{"compound": "PtSi3P2(014) surface", "space_group": "P1", "system": "terminated by Si0.5P0.5 (out of PtSi3P2), with PtSi3P2 beneath, from the bulk band edges", "method": "DFT-HSE06", "EA [eV]": 4.7}